Simulation summary

Task: estimate the PBE result for SrCaFeBiO<sub>6</sub> (space group F-43m) (in the BaCaFeBiO<sub>6</sub> lattice).
Answer: theoretical band gap 0.00 eV

Q: What does r2SCAN give for Bi<sub>4</sub>SbO<sub>4</sub>I (space group C2/m)?
A: The theoretical band gap is 0.00 eV.

Q: What does PBE+D3 give for InGaPAs (space group P3m1) (remark: doubtful: the gap is so narrow that the bands may be crossed or inverted)?
A: The theoretical band gap is 0.14 eV.

Task: estimate the PW91 result for rocksalt BaTe (space group Fm-3m).
Answer: theoretical band gap 1.60 eV

Q: What does PBEsol give for MgZnSn<sub>4</sub>O<sub>10</sub> (space group Amm2) ((001) in-plane biaxial strain of +2%)?
A: The theoretical band gap is 1.25 eV.

Task: estimate the PBE result for Al2InGaO6 (space group R3) (on the lattice of Sc2InGaO6).
Answer: theoretical band gap 1.62 eV

Q: What does LDA give for Rb<sub>2</sub>AgSb (space group Cmcm)?
A: The theoretical band gap is 1.12 eV.

Q: What does PBE+D3(BJ) give for MoSTe (space group P6<sub>3</sub>mc)?
A: The theoretical band gap is 0.36 eV.